Computed values

Li3HSe (P63/mmc, No. 194)
functional: r²SCAN+rVV10
volumetric mass density: 2.77 g/cm3
signed distance to the hull of all other phases (positive above): 33 meV/atom
cohesive energy Ec: 2.99 eV atom⁻¹

Hf3Zr3PdBi2 (P-62m)
functional: r2SCAN
volumetric mass density: 11.02 g/cm3
signed distance to the hull of all other phases (positive above): -13 meV/atom
cohesive energy Ec: 5.42 eV atom⁻¹
N(EF): 0.58 per eV per atom